1. monoclinic Ba2RhIrGa6 (C2/m): DFT-r2SCAN EFG Vzz (Ba) 4.72 ×10²¹ V/m², asymmetry parameter η of the Ba EFG tensor 0.67, Ba quadrupolar coupling constant CQ (absolute value) 26.9 MHz, highest NQR transition frequency for Ba 14.4 MHz, EFG Vzz (Rh) -5.76 ×10²¹ V/m², asymmetry parameter η of the Rh EFG tensor 0.67
2. BaLa5Se6 (C2/m): r²SCAN+rVV10 EFG Vzz (Ba) -0.76 ×10²¹ V/m², asymmetry parameter η of the Ba EFG tensor 0.10, Ba quadrupolar coupling constant CQ (absolute value) 4.32 MHz, highest NQR transition frequency for Ba 2.17 MHz
3. tetragonal La2Rh4AgSn3 (P-4m2): DFT-r2SCAN EFG Vzz (La) 4.71 ×10²¹ V/m², asymmetry parameter η of the La EFG tensor 0.73, La quadrupolar coupling constant CQ (absolute value) 23.4 MHz, highest NQR transition frequency for La 4.74 MHz, EFG Vzz (Ag) 1.50 ×10²¹ V/m², asymmetry parameter η of the Ag EFG tensor 0.00
4. GdCmZr2O7 (Imma): DFT-r2SCAN EFG Vzz (Gd) -22.4 ×10²¹ V/m², asymmetry parameter η of the Gd EFG tensor 0.05, Gd quadrupolar coupling constant CQ (absolute value) 687 MHz, highest NQR transition frequency for Gd 344 MHz
5. hexagonal Sc4GaGeC2 (P-6m2): DFT-r2SCAN EFG Vzz (Ga) -20.7 ×10²¹ V/m², asymmetry parameter η of the Ga EFG tensor 0.00, Ga quadrupolar coupling constant CQ (absolute value) 85.7 MHz, highest NQR transition frequency for Ga 42.8 MHz, EFG Vzz (Ge) -28.3 ×10²¹ V/m², asymmetry parameter η of the Ge EFG tensor 0.00
6. orthorhombic NaWSbO6 (Imma): DFT-r2SCAN EFG Vzz (Sb) 2.60 ×10²¹ V/m², asymmetry parameter η of the Sb EFG tensor 0.26, Sb quadrupolar coupling constant CQ (absolute value) 34.2 MHz, highest NQR transition frequency for Sb 10.1 MHz
7. trigonal BaLaZn2Si2 (P-3m1): DFT-r2SCAN EFG Vzz (Si) -1.02 ×10²¹ V/m², asymmetry parameter η of the Si EFG tensor 0.00
8. orthorhombic KCuPu2Te4 (Cmcm): r²SCAN+rVV10 EFG Vzz (K) 0.52 ×10²¹ V/m², asymmetry parameter η of the K EFG tensor 0.31, K quadrupolar coupling constant CQ (absolute value) 0.754 MHz, highest NQR transition frequency for K 0.383 MHz, EFG Vzz (Cu) 1.82 ×10²¹ V/m², asymmetry parameter η of the Cu EFG tensor 0.92
9. tetragonal SrIrAgGe (P4/nmm): DFT-r2SCAN EFG Vzz (Ge) -1.39 ×10²¹ V/m², asymmetry parameter η of the Ge EFG tensor 0.00, Ge quadrupolar coupling constant CQ (absolute value) 6.60 MHz, highest NQR transition frequency for Ge 1.10 MHz
10. monoclinic SrMg2Sn2 (P2_1/m): DFT-r2SCAN EFG Vzz (Sr) 2.61 ×10²¹ V/m², asymmetry parameter η of the Sr EFG tensor 0.06, Sr quadrupolar coupling constant CQ (absolute value) 19.3 MHz, highest NQR transition frequency for Sr 3.21 MHz
11. orthorhombic Sr3Cu (Cmcm): r²SCAN+rVV10 EFG Vzz (Cu) -2.76 ×10²¹ V/m², asymmetry parameter η of the Cu EFG tensor 0.79, Cu quadrupolar coupling constant CQ (absolute value) 14.7 MHz, highest NQR transition frequency for Cu 8.07 MHz
12. triclinic ZnNbF6 (P-1): DFT-r2SCAN EFG Vzz (Zn) 2.20 ×10²¹ V/m², asymmetry parameter η of the Zn EFG tensor 0.60, Zn quadrupolar coupling constant CQ (absolute value) 6.48 MHz, highest NQR transition frequency for Zn 1.83 MHz, EFG Vzz (Nb) 11.8 ×10²¹ V/m², asymmetry parameter η of the Nb EFG tensor 0.87